A substitutional Mg impurity at the Hf site in monoclinic HfO2 (μ_tot(q = -1) = 1 μB, μ_tot(q = -2) = 0 μB) was studied in HISS (remark: one charge is never the lowest (negative U); such values missed their lab check), where its full width at half maximum of the emission band at 0 K for electron capture at charge -1 equals 0.58 eV.